crystal  system  theory  remark  initial-state In 1s binding-energy shift (relative to its element's mean in the defect-free film) [eV]  initial-state In 1s binding-energy shift (relative to the same atom without the defect) [eV]
low-density a-InGaZnO₄ (ρ = 4.75 g/cm³)  In atom (bonded to 5 O; to 4 O without the defect; 3.80 Å from the defect) at an O vacancy (charge +2; the missing O was bonded to 3 In; nearest metals In at 2.2 Å, In at 2.3 Å, In at 2.6 Å, Ga at 3.3 Å and Zn at 3.7 Å)  r²SCAN  not checked against measurements; a learned potential made the glass; includes a lasting rearrangement of the glass; without the cell's charged background, about 0.2 eV higher per unit of positive charge; with the core hole its sign may differ  0.14  -0.21